We ran r2SCAN meta-GGA on Ti2ZrCN2 [P3m1] (+2% uniaxial strain along [1-100]) and found that its DOS near E$_{F}$ (about ±0.2 eV) is 0.373 states/eV per atom, its E$_{strain}$ is 5.535 meV per atom and its σ$_{uniaxial}$ (tensile > 0) is 8.356 GPa.

We ran GGA-PBEsol on FePt2Ni5 [P4/mmm] (-0.75% biaxial strain in the (001) plane) and found that its DOS near E$_{F}$ (about ±0.2 eV) is 1.265 states/eV per atom, its spin polarization near the Fermi level is -55.43 %, its highest spin magnetic moment among all atomic sites is 2.864 μB, its E$_{strain}$ is 1.188 meV per atom and its mean in-plane stress σ$_{∥}$ (positive = tensile) is -2.191 GPa.

When Ti$_{2}$NbMoC$_{4}$ [R3m] is calculated with optB88-vdW, the DOS near E$_{F}$ (about ±0.2 eV) is 0.399 states/eV per atom.

When EuGa$_{4}$ [I4/mmm] (under biaxial strain of +4.5% in the (001) plane) is calculated with LDA (VWN) (remark: doubtful), the DOS near E$_{F}$ (about ±0.2 eV) is 0.455 states/eV per atom and the spin polarization near the Fermi level is 29.70 %.

We ran PBE+D3 on CaAg [Cmcm] (under biaxial strain of +1% in the (001) plane) and found that its DOS near E$_{F}$ (about ±0.2 eV) is 0.588 states/eV per atom and its average Fermi velocity is 5.542 10⁵ m/s.

When rock-salt ScS [Fm-3m] is calculated with optB88-vdW, the DOS near E$_{F}$ (about ±0.2 eV) is 0.543 states/eV per atom, the average Fermi velocity is 7.108 10⁵ m/s, the polycrystalline shear modulus in the Voigt-Reuss-Hill approximation is 57.66 GPa, the VRH-averaged elastic modulus E is 145.9 GPa, the stiffness matrix element C11 is 251.6 GPa and the stiffness matrix element C12 is 29.71 GPa.

When InAlNSb [Cm] (under biaxial strain of -2% in the (010) plane) is calculated with GGA-PBEsol (remark: doubtful), the DOS near E$_{F}$ (about ±0.2 eV) is 0.231 states/eV per atom and the E$_{strain}$ is 4.362 meV per atom.

When ordered TiGe$_{0.5}$Si$_{0.5}$ [P4/mmm] is calculated with r2SCAN meta-GGA, the DOS near E$_{F}$ (about ±0.2 eV) is 0.559 states/eV per atom and the average Fermi velocity is 3.926 10⁵ m/s.

When MgZnGeSb$_{2}$ [P-6m2] (pressure: 0.5 GPa) is calculated with WC, the DOS near E$_{F}$ (about ±0.2 eV) is 0.360 states/eV per atom.

When TiTaW$_{2}$Mo$_{4}$ [R-3m] is calculated with GGA-PBEsol, the DOS near E$_{F}$ (about ±0.2 eV) is 0.612 states/eV per atom.

We ran GGA-PBEsol on CrReS4 [P2/m] and found that its DOS near E$_{F}$ (about ±0.2 eV) is 0.373 states/eV per atom.

When Zr2Ti2CN3 [R-3m] is calculated with GGA-PBEsol, the DOS near E$_{F}$ (about ±0.2 eV) is 0.328 states/eV per atom.

We ran GGA-PBEsol on ordered Rb$_{0.5}$K$_{0.5}$SbO$_{3}$ [P4/mmm] (remark: doubtful) and found that its DOS near E$_{F}$ (about ±0.2 eV) is 0.125 states/eV per atom.

When Sn$_{5}$Bi [R-3m] is calculated with r2SCAN meta-GGA, the DOS near E$_{F}$ (about ±0.2 eV) is 0.417 states/eV per atom.

When WVC$_{2}$ [Pmm2] (under biaxial strain of -2.25% in the (100) plane) is calculated with GGA-PBE, the DOS near E$_{F}$ (about ±0.2 eV) is 0.705 states/eV per atom, the average Fermi velocity is 3.144 10⁵ m/s, the E$_{strain}$ is 22.66 meV per atom and the mean in-plane stress σ$_{∥}$ (positive = tensile) is -16.74 GPa.

When RuCoSi$_{2}$ [P4/mmm] (pressure: 9 GPa) is calculated with PW91, the DOS near E$_{F}$ (about ±0.2 eV) is 0.464 states/eV per atom.